Calculated properties

Within DFT-PBEsol, the (11-20) surface of Ru2RhCo2 (space group R3m) (5.2 Å film) is found to have a magnetization M of 0.6 μ_B/atom.